Simulation summary

- K₂Ag₄CdF₁₆ in P422, (112) facet: DFT (r2SCAN) surface energy 0.3 J/m²
- La₂MnIrN₄ in C2/m: DFT (r2SCAN) formation energy -0.9 eV per atom
- MoSe₄ in Cccm: r2SCAN+rVV10 density 5.85 g/cm³, energy above competing phases 186 meV/atom, cohesive energy 3.63 eV/atom, states at Fermi level 0.45 per eV per atom
- Ga₃TiO₆ in Cmcm: r2SCAN+U density 4.68 g/cm³, energy above competing phases 15 meV/atom
- MgSiF₆ (magnesium silicofluoride) in R3̄: diffusion Monte Carlo on cohesion (with LDA's fixed nodes, against r2SCAN+rVV10) correction by diffusion Monte Carlo to the cohesive energy -0.03 eV per atom
- HfNbNi₂ in Pmmn: DFT (r2SCAN) volume 15 Å³ per atom
- Gd₃RuO₆ in Ia3̄: hybrid DFT (HSE06) calculated least direct gap 2.08 eV
- hexagonal CoNiP: DFT (r2SCAN) formation energy -0.4 eV per atom
- Cu₁₂Fe₁₇RuO₄₀ in C2/m: DFT (r2SCAN) (remark: the magnetic order is undecided) net magnetic moment 0.3 μB per atom
- ScNbMn4 in R3m, (10-11) surface: r2SCAN+rVV10 surface energy 2.0 J/m²
- AuGaZrO₄ in C2/c: DFT (r2SCAN) energy above competing phases 89 meV/atom
- Ti8O13 in R-3: r2SCAN+U volume 12 Å³ per atom
- SrAgSb in P6₃/mmc: r2SCAN+rVV10 bulk modulus 50 GPa
- NiPdF₄ in I4₁/a: r2SCAN+U volume 13 Å³ per atom
- Sc2ZrTaN5 in P-1: DFT (r2SCAN) calculated band gap 1.1 eV
- YAl₃S₆ in I4₁/acd: r2SCAN+rVV10 calculated least direct gap 1.80 eV
- KFe(HAsO₄)(H₂AsO₄)₂·H₂O in Pc: r2SCAN+U+rVV10 gain of a spin spiral over the lowest collinear order 0.0 meV per magnetic atom, share of a twist's cost that competing couplings take away 0.00 %, angle from collinear of the spiral's nearest spins that turn 0.00 °, twist of the spin spiral 0 ° per nm
- NiPd5In2 in I4mm: DFT (r2SCAN) largest atomic moment 0.70 μB, magnetisation 0.00 T, size of the spin polarisation at Fermi level 0.00 %, lead of parallel spins over the best other order -18 meV per magnetic atom
- FeVO4 in I41md: r2SCAN+U net magnetic moment 0.0 μB per atom
- CuAg2P in I4/mmm: r2SCAN+rVV10 volume 18 Å³ per atom
- CuMgGe₃N₅ in P2₁: DFT (r2SCAN) volume 11 Å³ per atom
- Al(AsF₆)F₂ in C2/m: diffusion Monte Carlo on cohesion (with LDA's fixed nodes) cohesive energy by diffusion Monte Carlo 4.23 eV per atom
- Sm₂MoMn₃Ge₄ in P4̄m2: DFT (r2SCAN) shear modulus 54 GPa, Young's modulus 137 GPa
- Sc₃Sn in P6₃/mmc: DFT (r2SCAN) volume 23 Å³ per atom
- CuNOF4 in Cc: r2SCAN+U formation energy -1.1 eV per atom
- YIrB in P21/c: the learned potential PET-MAD, at its own relaxed structure and not DFT's volume in a learned potential, at its own relaxed structure 17.23 Å³ per atom, formation energy in a learned potential, at its own relaxed structures -0.830 eV per atom, energy above rivals in a learned potential, at its own relaxed structures -6 meV per atom
- Ta2S5 in C2/m: r2SCAN+rVV10 calculated least direct gap 1.00 eV, calculated band gap with spin-orbit coupling 0.69 eV
- ZnAl₂SnO₅ in C2/m: r2SCAN+rVV10 density 5.18 g/cm³, energy above competing phases 127 meV/atom, cohesive energy 5.48 eV/atom
- Ca₆Sn₂O₇F₂ in P3̄: DFT (r2SCAN) formation energy -2.8 eV per atom
- Mn₃FePt₂ in Cmmm: DFT (r2SCAN) bulk modulus 148 GPa
- ZrTi₃CrMn₃Fe₄ in R3m, (112̄6) facet: DFT (r2SCAN) surface energy 2.3 J/m²
- Zn₃Fe₂Al₄Te₁₂ in I4̄2m: DFT (r2SCAN) largest atomic moment 3.43 μB, magnetisation 0.00 T, lead of parallel spins over the best other order -399 meV per magnetic atom